formula & symmetry & case & functional & surface energy [J/m²] \\
\hline
SrAgAl2Si & Imm2 & (010) surface, 10.9 Å film & DFT (r2SCAN) & 0.94 \\